1. a-InGaZnO4 model prepared by cooling at 270 K/ps, Zn atom (neighbours O at 1.86, 1.94, 2.08 and 2.11 Å; nearest metal In at 3.02 Å; 2.69 Å from the defect) at an O vacancy (charge +2; the missing O was bonded to 1 In, 1 Ga and 1 Zn; nearest metals In at 2.6 Å, Zn at 2.7 Å, Zn at 2.8 Å, Ga at 2.9 Å and In at 3.1 Å): r2SCAN ΔSCF (remark: not checked against measurements; a learned potential made the glass; includes a lasting rearrangement of the glass; without the cell's charged background, about 0.2 eV higher per unit of positive charge) Zn 2p BE shift vs. mean Zn BE of the defect-free film 0.67 eV